First-principles data

When the F interstitial complexed with a substitutional Mg impurity at the Ga site in GaN (charge -1, spin 1/2, about Cs symmetry, nucleus: Ga with 4 N at 1.89 to 1.96 Å, 1.89 Å from the atom with the most spin) is calculated with HSE (remark: the isotropic part lacks core polarization), the ⁶⁹Ga principal hyperfine coupling constant (smallest in magnitude) is -94.8 MHz, the intermediate-magnitude principal value of the ⁶⁹Ga hyperfine tensor is -104 MHz and the ⁶⁹Ga A-tensor eigenvalue of largest magnitude is -105 MHz.